fluorite-type strontium chloride, (111)-oriented surface; r2SCAN+rVV10; E_surf 0.31 J/m2